Calculated properties

Within MEAM (force field), PtCu5 (C2/m) (+0.5% uniaxial strain along [001]) is found to have a strain-induced change in total energy of 0.115 meV atom⁻¹ and a uniaxial stress (tension positive) of 0.580 GPa.

Within MACE-MPA-0 (machine-learned potential), InNi2ZrCd (No. 65) (uniaxially strained by +1% along [001], zero transverse strain) (remark: doubtful: it relaxed to a cell whose proportions differ from the given one's by over 8%) is found to have a strain-induced change in total energy of 0.673 meV atom⁻¹ and a uniaxial stress (tension positive) of 1.211 GPa.

Within rigid-ion Morse (force field), Mg2GeSiO6 (No. 146) (under biaxial strain of -0.5% in the (0001) plane) is found to have a strain-induced change in total energy of 0.746 meV atom⁻¹ and an average in-plane normal stress (+ tensile, − compressive) of -2.523 GPa.

monoclinic HfO2 (No. 14) (shear strain of +3.6% between the [100] and [010] directions) was studied in PET-OMat-S (machine-learned potential), where its strain-induced change in total energy equals 6.103 meV atom⁻¹ and its shear stress component equals 4.653 GPa.